N2 adsorbed on bare CoSi2(111), ending in a Si-Co-Si trilayer, coverage 0.91 per nm², intact; r2SCAN+rVV10; net Bader charge of the adsorbate: -0.26 e; work function change upon adsorption: -0.03 eV
Rh(acac)3 adsorbed on Si-precovered Rh(111) (10.2 Si/nm²), 1.57 nm² cell, acac: acetylacetonate; rev-vdW-DF2; net Bader charge of the adsorbate: -1.44 e; adsorption-induced work function change: -1.49 eV; highest harmonic vibrational frequency of the adsorbate: 3115 cm⁻¹
MeOH adsorbed on Si(100)-(2×1), with one Cl on each dimer atom, molecularly adsorbed at 0.85 per nm²; r2SCAN+rVV10; net Bader charge of the adsorbate: -0.01 e; VL shift upon adsorption: 0.07 eV
RuH2(PF3)4 adsorbed on Ru(0001) precovered with 5.7 CO per nm², 1.59 nm² cell; rev-vdW-DF2 (remark: it may split as it lands); net Bader charge of the adsorbate: -0.54 e; adsorption-induced work function change: -0.25 eV; highest harmonic vibrational frequency of the adsorbate: 1320 cm⁻¹
MgCp2 adsorbed on a free monolayer of MoS2, with one top S in 16 missing, molecularly adsorbed at 0.72 per nm²; r2SCAN+rVV10; net Bader charge of the adsorbate: -0.01 e; VL shift upon adsorption: -0.11 eV
CH2CH adsorbed on the Si-terminated Mo5Si3(110) surface; rev-vdW-DF2; net Bader charge of the adsorbate: -0.54 e; adsorption-induced work function shift Δφ for a surface area of 1.01 nm² per adsorbate: -0.23 eV; highest harmonic vibrational frequency of the adsorbate: 3059 cm⁻¹
COS adsorbed on bare TiN(100), coverage 0.86 per nm², intact; r2SCAN+rVV10; net Bader charge of the adsorbate: -0.51 e; work function change upon adsorption: 0.93 eV
Sn(NMe2)4 adsorbed on dried amorphous SiO2, with strained, exposed Si and 1.4 free OH per nm², molecularly adsorbed at 0.69 per nm²; r2SCAN+rVV10 (remark: one small patch, and a learned potential made the glass; the surface is metastable, as it has a lower form); net Bader charge of the adsorbate: -0.01 e; VL shift upon adsorption: -1.37 eV
HfCl4 adsorbed on GaAs(100)-(2×2), ending in As-S pairs, molecularly adsorbed at 0.78 per nm²; r2SCAN+rVV10; net Bader charge of the adsorbate: -0.08 e; VL shift upon adsorption: 0.32 eV
SiH3(NEt2) adsorbed on bare Mo(110), molecularly adsorbed at 0.89 per nm²; r2SCAN+rVV10 (remark: at best metastable, as a reacted form is lower in r2SCAN+rVV10); net Bader charge of the adsorbate: -0.68 e; work function change upon adsorption: -0.86 eV
AlMe2Cl adsorbed on Co(0001), with a full layer of H in fcc hollows, molecularly adsorbed at 1.19 per nm²; r2SCAN+rVV10; net Bader charge of the adsorbate: -0.01 e; work function change upon adsorption: 0.41 eV; absolute value of the Hirshfeld magnetic moment on the adsorbate: 0.01 μB
WCl5 adsorbed on hydroxylated monoclinic HfO2(-111), with 2.3 terminal OH, 2.3 bridging OH and 2.3 H2O per nm², coverage 0.76 per nm², intact; r2SCAN+rVV10 (remark: a bond of the surface opens); net Bader charge of the adsorbate: -0.50 e; VL shift upon adsorption: 1.10 eV; absolute value of the Hirshfeld magnetic moment on the adsorbate: 1.02 μB